DFT results

## Br-modified Mo(110) (7.2 Br nm⁻² added to the bare surface), recoil ejection of Br from the surface, bromine at the very top of the slab, attached through 3 Br–Mo bonds, recoiling perpendicularly outward, 0 K, 0.84 nm² cell
DFT-r2SCAN results
average Br-Mo bond length to the surface before the kick: 2.72 Å
Bader charge on the kicked Br atom before the kick: -0.49 e
average QTAIM charge of the Mo atoms directly bonded to it before the impulse: 0.21 e